First-principles data

At the PBEsol+U level, O₆Sr₂UZn [Fm3̄m, cubic] shows a volume of 13.9 Å³/atom.